Computed values

Compound; Space group; Method; Result
Rh9La3P2; P-3m1; DFT (r2SCAN); "average Bader volume of La 18.8 Å3; average Bader volume of Rh 18.1 Å3; average Bader volume of P 12.1 Å3"
Ca3Ag3In8; Immm; DFT (r2SCAN); "Ag 4d orbital occupancy per atom 9.8; Ag 4d-band center vs. EF (occupied states) -5.09 eV; In 5s orbital occupancy per atom 1.2; In 5s-band center vs. EF (occupied states) -5.80 eV; In 5p orbital occupancy per atom 2.5; In 5p-band center vs. EF (occupied states) -2.76 eV"
Zr2Ni9Zn; P4/mmm; DFT (r2SCAN); "Ni–Ni nearest-neighbor distance 2.48 Å; minimum nickel–zinc bond distance d_min 2.48 Å; minimum zirconium–nickel bond distance d_min 2.60 Å"
In7CuBa2; P-4m2; DFT (r2SCAN); "ratio of absorption cross-section to particle volume for a small sphere suspended in water at wavelengths of 400 to 700 nm 14 μm²/μm³; ratio of absorption cross-section to particle volume for a small sphere suspended in water at wavelengths of 700 to 1350 nm 5.5 μm²/μm³"